First-principles data

ordered Hf0.5Zr0.5O2 (Pc, no. 7), Ga-on-Hf substitution next to a Ta-on-Hf substitution, polar orthorhombic phase, Hf and Zr in alternate (001) planes, charge +1, spin 1/2, about C1 symmetry, nucleus: O with 1 Ga at 2.02 Å, 1 Zr at 2.35 Å and 1 Hf at 2.37 Å, with the most spin | r²SCAN on HSE06 geometries (remark: a lower, rearranged state exists; in a test radical the isotropic part was over 25% off the all-electron value) | ¹⁷O A_iso -89.4 MHz | anisotropic ¹⁷O hyperfine coupling constant b (A∥ = a + 2b) -109 MHz
α-quartz silicon(IV) oxide (P3221, no. 154), S-on-O substitution next to a Zr-on-Si substitution, charge +3, spin 1/2, about C1 symmetry, nucleus: O with 1 Si at 1.66 Å and 1 Zr at 1.88 Å, 2.92 Å from the atom with the most spin | r²SCAN on HSE06 geometries (remark: in a test radical the isotropic part was over 25% off the all-electron value) | ¹⁷O A_iso -9.11 MHz | anisotropic ¹⁷O hyperfine coupling constant b (A∥ = a + 2b) -2.84 MHz